We ran r²SCAN on Ta₂TiNb₃Mo₁₀ (Amm2) and found that its average nearest-neighbor distance around Ti (CN = 8) is 2.773 angstrom.

We ran r²SCAN on ZrTiNi₄Si₁₂ (C2/m) and found that its average nearest-neighbor distance around Ti (CN = 8) is 2.652 angstrom and its average nearest-neighbor distance around Zr (CN = 8) is 2.711 angstrom.

When Hf₅Ti₃Mo₆ (Pm) is calculated with r²SCAN, the average nearest-neighbor distance around Ti (CN = 8) is 2.835 angstrom and the average nearest-neighbor distance around Hf (CN = 8) is 2.870 angstrom.

We ran HSE06+D3 on ZrTiSe₆ (P1̄) and found that its average nearest-neighbor distance around Ti (CN = 8) is 2.664 angstrom.